m-HfO2(001) on a-SiO2, O vacancy (charge +2; 5.9 Å into the monoclinic HfO2 from the interface; nearest its centre are O at 2.1 Å, Hf at 2.3 Å and Hf at 2.3 Å) in a stack by PBEsol on HSE06 geometries (remark: atoms' shifts narrowly missed their lab check; one small model of the interface) → defect-induced O 1s XPS binding energy shift in the initial-state approximation for the one atom of the higher-valued of 2 types located 2.7 Å from the center of the defect 0.53 eV, defect-induced O 1s XPS binding energy shift in the initial-state approximation, averaged over the 2 atoms forming the lower-valued of 2 sets located 2.9 Å from the center of the defect 0.40 eV, defect-induced O 1s XPS binding energy shift in the initial-state approximation for the one atom of the higher-valued of 2 types located 2.9 Å from the center of the defect 0.47 eV, defect-induced initial-state O 1s core-level shift for one atom 3.0 Å from the defect center 0.36 eV, defect-induced initial-state O 1s core-level shift for one atom 3.4 Å from the defect center 0.33 eV, initial-state ΔBE(Hf 4f) due to the defect (single atom, lower ΔBE of 2 site types 3.6 Å from defect center) 0.32 eV